First-principles data

Calculations on a substitutional F impurity at the C site (F(C)) in zinc-blende silicon carbide (μ_tot(q = +2) = 1 μB, μ_tot(q = +1) = 0 μB) with HSE06 (remark: one vibration describes it poorly; such values missed their lab check) yield a Huang Rhys factor (charge +2, from the geometry of charge +1) of 37, an effective phonon energy (charge +2, along the +2/+1 configuration coordinate) of 28 meV, a Huang Rhys factor (charge +1, from the geometry of charge +2) of 10 and an effective phonon energy (charge +1, along the +2/+1 configuration coordinate) of 34 meV.